DFT results

Crystal, Symmetry, Case, Functional, Remark, Formation energy [eV]
VCr3, Cmcm, "neutral C interstitial, 32-atom cell, V-rich", MS-B86bl, doubtful: it includes the strain energy of another functional's geometry, 0.99
rhombohedral InAl6P4As3, "R3m, rhombohedral", "neutral interstitial H, 42-atom cell, from the pure elements", MACE-MPA-0 (machine-learned potential), -, 0.94
Ba3MgAg3, P-1, "neutral Ba vacancy (7-fold site), 28-atom cell, from the pure elements", SG4, doubtful: it includes the strain energy of another functional's geometry, 1.93
rhombohedral La3Pt2, "R-3, rhombohedral", "neutral La vacancy (5-fold site), 30-atom cell, La-rich", HSE06 hybrid DFT, doubtful: it includes the strain energy of another functional's geometry, 0.68
orthorhombic CaPdO3, "Cmcm, orthorhombic", "neutral O vacancy (4-fold site), 30-atom cell, from the pure elements", BEEF-vdW, doubtful: it includes the strain energy of another functional's geometry, 1.75
monoclinic Si2CGe, "Cm, monoclinic", "neutral Si vacancy (site 3 of 8), 48-atom cell, from the pure elements", HSE06 hybrid DFT, doubtful: it includes the strain energy of another functional's geometry, -1.39
defect chalcopyrite HgAl2S4, -, "neutral Hg antisite on the S site, 35-atom cell, from the pure elements", r²SCAN+D4, doubtful: it includes the strain energy of another functional's geometry, 4.04
trigonal Hf3ZrC2S2, "P3m1, trigonal", "neutral S antisite on the C site (next to 3 Hf and 3 Zr), 32-atom cell, from the pure elements", DFT (PBEsol), -, 0.58
InAl2P3, P3m1, "neutral P vacancy (site 4 of 6), 48-atom cell, from the pure elements", AM05, doubtful: it includes the strain energy of another functional's geometry, 2.34
tetragonal KNaLi2S2, "P4mm, tetragonal", "neutral Li vacancy, 24-atom cell, from the pure elements", r2SCAN meta-GGA, -, 3.45
AlB2-type hafnium diboride, "P6/mmm, hexagonal", "neutral interstitial O, 24-atom cell, Hf-rich", SCAN, doubtful: it includes the strain energy of another functional's geometry, 1.78
monoclinic HfPd5Cu2, "C2/m, monoclinic", "neutral Hf vacancy, 32-atom cell, from the pure elements", HSE06 hybrid DFT, doubtful: it includes the strain energy of another functional's geometry, 5.19